Within r2SCAN+rVV10 with HSE06 band edges, the point defect Mn_{Ge} in Tl2GeSe3 in P-1, #2 is found to have a number of unpaired spins in charge state +1 of 2, a number of unpaired spins in charge state 0 of 3, a number of unpaired spins in charge state -1 of 4 and a number of unpaired spins in charge state -2 of 5.

A (100) slab of CsAgF3 in I4/mcm, #140 (F termination above CsAgF, from the bulk band edges) was studied in HSE06, where its ionization potential equals 7.7 eV.